{"formula": "Mo2Os2N", "sg": "P63/mmc, no. 194", "xc": "vdW-DF-cx", "total magnetic moment per atom [μ_B/atom]": 0.0}
{"formula": "CaCeCu2O4", "sg": "C2/m, no. 12", "xc": "r2SCAN+U", "total magnetic moment per atom [μ_B/atom]": 0.0}
{"formula": "BiPt5Se3", "sg": "Pc", "xc": "r²SCAN", "total magnetic moment per atom [μ_B/atom]": 0.0}
{"formula": "TiO2-OI", "sg": "Pbca", "xc": "r²SCAN", "total magnetic moment per atom [μ_B/atom]": 0.0}
{"formula": "Ce2O2Se", "sg": "P-3m1, no. 164", "xc": "r²SCAN", "total magnetic moment per atom [μ_B/atom]": 0.0}
{"formula": "Fe3Pt", "sg": "Pm-3n, no. 223", "xc": "r²SCAN", "total magnetic moment per atom [μ_B/atom]": 2.3, "experimental value": "Fe3Pt (Cu3Au type, Pm-3m): saturation moment per atom 2.24 μB (0 K, ordered state)"}
{"formula": "NpNbO5", "sg": "C2/m, no. 12", "xc": "r²SCAN", "total magnetic moment per atom [μ_B/atom]": 0.0}
{"formula": "Ag2BiNi2V2O8(AsO4)", "sg": "C2/c, no. 15", "xc": "r2SCAN+U", "remark": "the magnetic order is undecided", "total magnetic moment per atom [μ_B/atom]": 0.0}
{"formula": "SrOs3RhB4", "sg": "P-1, no. 2", "xc": "r²SCAN", "total magnetic moment per atom [μ_B/atom]": 0.0}
{"formula": "LiCuAs3P", "sg": "P21", "xc": "r2SCAN+rVV10", "total magnetic moment per atom [μ_B/atom]": 0.0}
{"formula": "GaSiTe", "sg": "R-3m, no. 166", "xc": "optB86b-vdW", "total magnetic moment per atom [μ_B/atom]": 0.0}
{"formula": "ZrNb6In", "sg": "R-3m, no. 166", "xc": "r2SCAN+rVV10", "total magnetic moment per atom [μ_B/atom]": 0.0}
{"formula": "CaGe2As2", "sg": "R-3m, no. 166", "xc": "HSE06+D3", "total magnetic moment per atom [μ_B/atom]": 0.0}
{"formula": "Hg3Ga2S2Cl4", "sg": "C2/m, no. 12", "xc": "HSEsol", "total magnetic moment per atom [μ_B/atom]": 0.0}
{"formula": "Al15Si3P11", "sg": "Pmm2, no. 25", "xc": "r²SCAN", "total magnetic moment per atom [μ_B/atom]": 0.0}
{"formula": "BeP2", "sg": "I41/a", "xc": "r²SCAN", "total magnetic moment per atom [μ_B/atom]": 0.0}
{"formula": "V2O2ClF", "sg": "I4/m, no. 87", "xc": "r2SCAN+U", "remark": "the magnetic order is undecided", "total magnetic moment per atom [μ_B/atom]": 0.7}
{"formula": "TaW7", "sg": "Im-3m", "xc": "r²SCAN", "total magnetic moment per atom [μ_B/atom]": 0.0}
{"formula": "MoReN", "sg": "P63mc, no. 186", "xc": "PBEsol", "total magnetic moment per atom [μ_B/atom]": 0.0}
{"formula": "MoON", "sg": "Pmmn, no. 59", "xc": "r²SCAN", "total magnetic moment per atom [μ_B/atom]": 0.0}
{"formula": "Zn2SiS2", "sg": "P3m1, no. 156", "xc": "r²SCAN", "total magnetic moment per atom [μ_B/atom]": 0.0}
{"formula": "In5AsSe9", "sg": "P63cm, no. 185", "xc": "r2SCAN+rVV10", "total magnetic moment per atom [μ_B/atom]": 0.0}
{"formula": "Ga2GeTe2", "sg": "R3m, no. 160", "xc": "HSE06+D3", "total magnetic moment per atom [μ_B/atom]": 0.0}
{"formula": "Ba11InSb2As7", "sg": "Iba2, no. 45", "xc": "r2SCAN+rVV10", "total magnetic moment per atom [μ_B/atom]": 0.0}